{"compound": "a bilayer of α-In2Se3-type In2S3 (fourfold side up) on α-In2Se3-type In2S3 (fourfold side down) in AbBcA BaCcB stacking", "system": "under a vertical pressure of 4 GPa, sites lettered from the bottom, anions in capitals", "method": "HSE06 on r²SCAN+rVV10 geometries", "remark": "not checked against measurements; a layer's own planes slip at some shifts, so it may keep its form only by symmetry", "change in average atomic-site electrostatic potential from the bottom layer to the top layer [mV]": -9.1}